## Sr$_{2}$Fe$_{2}$OSe$_{2}$F$_{2}$ (I4/mmm, No. 139), (100)-oriented surface, 6.0 Å slab
HSE results
remark: doubtful: the result may owe much to the strain of another method's geometry
magnetic moment: 0.82 μB/atom

## PtNiPb$_{2}$O$_{6}$ (R3, No. 146), neutral V$_{Pb}$ center (site 1 of 2), calculated in a cell of 40 atoms
GGA-PBEsol results
remark: not the ground state
density of states within about 0.4 eV of the Fermi level: 0.413 states/eV per atom
spin polarisation near the Fermi level: -7.49 %
net spin moment of the cell: 6.844 μB
largest spin moment on one atom: 1.334 μB

## Ca$_{3}$Pd$_{2}$Au, (110) film, around 7 Å in thickness
r²SCAN results
work function: 3.13 eV

## Zr$_{2}$NiAu$_{3}$Al$_{2}$ (P3m1, No. 156), Ti$_{Zr}$ center (next to 6 Al, 7 Au and 1 Ni), with 25% titanium
GGA-PBEsol results
density of states within about 0.4 eV of the Fermi level: 0.518 states/eV per atom

## Al3B2N5 (R3m)
HSE results
calculated widest gap near the Fermi level: 4.313 eV
calculated gap between filled and empty levels: 4.313 eV

## Au$_{4}$In$_{3}$Sn$_{2}$Sb (P3m1, No. 156), neutral V$_{Au}$ center (next to 1 Au, 4 In and 3 Sn), 30-atom supercell, referenced to the pure elements
r²SCAN results
formation energy: 0.97 eV

## RuRh$_{3}$Al$_{8}$ (Immm, No. 71)
r²SCAN results
formation energy: -0.81 eV/atom

## KTaO$_{3}$ (Cmmm, No. 65), neutral V$_{O}$ center (site 3 of 3), 30-atom supercell, referenced to the pure elements
HSE results
remark: doubtful: it includes the strain energy of another functional's geometry
formation energy: 6.62 eV

## ScBi$_{3}$O$_{6}$ (P2$_{1}$/c, No. 14), Hf$_{Bi}$ center (6-fold site), substitution level 1/12
GGA-PBEsol results
calculated gap between filled and empty levels: 0.311 eV

## LuBiO$_{4}$ (C2/c, No. 15), (010)-oriented surface, 5.5 Å slab
HSE results
electron affinity: 5.30 eV

## InGa$_{2}$BAs$_{4}$ (R3m, No. 160), (11$\bar{2}$0)-oriented surface, 9.8 Å slab
SevenNet-l3i5 (machine-learned potential) results
surface energy: 0.19 J/m2

## TaMo2ReSe8 (Pmm2), Nb substituting for Mo (site 2 of 2), 1 in 4
HSE results
net spin moment of the cell: 1.131 μB
largest spin moment on one atom: 0.239 μB

## Ta5Pt (C2/m)
GGA-PBEsol results
formation energy: -0.27 eV/atom

## Zr$_{2}$HF (P$\bar{4}$m2, No. 115)
DFT-LDA results
remark: doubtful: it includes the strain energy of another functional's geometry
energy of mixing from ZrH and ZrF in the P42/mmc structure: -49.37 meV/atom

## MgHfPd$_{2}$ (P6$_{3}$/mmc, No. 194), neutral Pd$_{Mg}$ center, 32-atom supercell, referenced to the pure elements
GGA-PBEsol results
formation energy: 0.13 eV

## Cs$_{2}$LiPO$_{4}$ (Cmc2$_{1}$, No. 36)
HSE results
lattice constant a: 5.831 Å
lattice constant b: 12.29 Å
lattice constant c: 8.099 Å

## Ca2CdAsBi (Cmc21), (100) surface, 4.5 Å film
HSE results
mean distance to the nearest neighbour: 2.823 Å
distance between the film's outermost nuclei: 2.901 Å
shortest distance between two atoms: 2.725 Å

## Y2LuScO6 (P-6m2), S substituting for O (next to 3 Lu), 1 in 18
GAM results
calculated widest gap near the Fermi level: 2.855 eV
calculated gap between filled and empty levels: 2.855 eV

## CdP$_{2}$ (Pna2$_{1}$, No. 33), Fe$_{Cd}$ center, with 12.5% iron
r²SCAN results
net spin moment of the cell: 4 μB
largest spin moment on one atom: 3.293 μB

## Y$_{2}$Co$_{2}$Ga (Cmmm, No. 65), (100)-oriented surface, 7.4 Å slab
GGA-PBEsol results
magnetic moment: 0.19 μB/atom

## Ca2Pt3Cu (R-3m), Co substituting for Cu, 1 in 4
optB86b-vdW results
remark: doubtful: it includes the strain energy of another functional's geometry
substitution energy: 0.47 eV

## Ag$_{2}$Al (P2$_{1}$/m, No. 11), (010)-oriented surface, 7.5 Å slab
HSE results
work function: 4.16 eV

## Cd6SSe2Te3 (Cm)
r2SCAN+D3(BJ)-ATM results
calculated widest gap near the Fermi level: 0.803 eV
calculated gap between filled and empty levels: 0.803 eV

## Mg$_{2}$Ag$_{2}$In (P4/mbm, No. 127), (100)-oriented surface, 7.5 Å slab
GGA-PBEsol results
work function: 3.90 eV

## Si3C2Ge (C222), neutral Ge-on-Si antisite (next to 3 C and 1 Ge), 24-atom cell
GGA-PBEsol results
density of states within about 0.4 eV of the Fermi level: 0.115 states/eV per atom

## CaPtH4 (Immm)
GGA-PBEsol results
volume: 10.4 Å³/atom

## CuGeAsS (R3m), P substituting for As, 12.5% P
r2SCAN+D3(BJ)+SOC results
density of states within about 0.4 eV of the Fermi level: 0.085 states/eV per atom

## Mn5Si3-type Y$_{5}$Si$_{3}$, Co$_{Si}$ center, substitution level 1/12
r²SCAN results
lattice constant a: 8.422 Å
lattice constant c: 6.400 Å
mean distance from the doped site to its 11 nearest neighbours: 3.149 Å
change in volume per atom: -0.486 %

## Ba$_{2}$SrIn (P4/mmm, No. 123)
HSE results
bulk modulus: 14 GPa

## InGaAl4P6 (#1)
GGA-PBEsol results
bulk modulus: 83 GPa

## Cd$_{2}$STe (P3m1, No. 156), neutral Te$_{i}$ center, 36-atom supercell, referenced to the pure elements
HSE results
formation energy: 1.51 eV

## Hf$_{3}$TiAs$_{4}$ (P3m1, No. 156), (11$\bar{2}$0)-oriented surface, 3.7 Å slab
HSE results
work function: 4.63 eV